Simulation summary

LaYNi10 (space group Pmmm, No. 47) was studied in r²SCAN with spin–orbit coupling, where its local orbital moment on La for spin quantisation along the a axis equals -0.006 μ_B, its local orbital moment on Y for spin quantisation along the a axis equals -0.004 μ_B, its m_orb(La) for M ∥ c equals -0.007 μ_B and its m_orb(Y) for M ∥ c equals -0.005 μ_B.
Within r²SCAN with spin–orbit coupling, FePt6Sn (space group P4/mmm, No. 123) is found to have a m_orb(Fe) for M ∥ c of 0.046 μ_B and a Fe orbital moment for magnetization along the b axis of 0.055 μ_B.
Y3ZrCo8 (space group R3m, No. 160) was studied in r²SCAN with spin–orbit coupling, where its m_orb(Zr) for M ∥ c equals -0.024 μ_B and its local orbital moment on Zr for spin quantisation along the a axis equals -0.025 μ_B.
CrRh6Zn (space group P4/mmm, No. 123) was studied in r²SCAN with spin–orbit coupling, where its m_orb(Cr) for M ∥ c equals 0.020 μ_B and its local orbital moment on Cr for spin quantisation along the a axis equals 0.017 μ_B.
TiCoNiRh (space group Pmmm, No. 47) was studied in r²SCAN with spin–orbit coupling, where its Ni orbital moment for magnetization along the b axis equals 0.014 μ_B and its Rh orbital moment for magnetization along the b axis equals 0.021 μ_B.
InAl2CrS6 (space group C2/c, No. 15) was studied in r²SCAN with spin–orbit coupling, where its Cr orbital moment for magnetization along [1 0 −4] equals -0.018 μ_B and its Cr orbital moment for magnetization along the b axis equals -0.019 μ_B.
Within r²SCAN with spin–orbit coupling, Mn2Ni3Pt3 (space group Pmmm) is found to have a local orbital moment on Mn for spin quantisation along the a axis of 0.018 μ_B and a Mn orbital moment for magnetization along the b axis of 0.016 μ_B.
Within r²SCAN with spin–orbit coupling, Co5IrPt6 (space group Immm, No. 71) is found to have an Ir orbital moment for magnetization along the b axis of 0.138 μ_B and a m_orb(Ir) for M ∥ c of 0.096 μ_B.